Calculated properties

Formula & Case & Functional & Remark & Excess stress per surface in the direction of the 5.01 Å cell edge (positive values tensile) [N/m] & Excess stress per surface transverse to the 5.01 Å cell edge (positive values tensile) [N/m] \\
\hline
a free-standing (001) film of 6 cation layers cut from polar orthorhombic (Pca21) HfO2 & polar axis c, with 1 × (O replaced by NH) on each face per 26 Å² cell, faces named by its polarization as cut & r2SCAN+rVV10 & not checked against measurements; the film left that phase as it relaxed, and what it became depends on the search & -0.17 & 4.32 \\